First-principles data

gas-phase ion-pair formation e⁻ + Hf(NH2)2(NMe2)2 → Hf(NH2)2(NMe2)⁺ + NMe2⁻ + e⁻ / B2GP-PLYP-D3(BJ)//ωB97X-D3(BJ) (remark: not checked against measurements) / thermochemical threshold Eth(0 K): 9.23 eV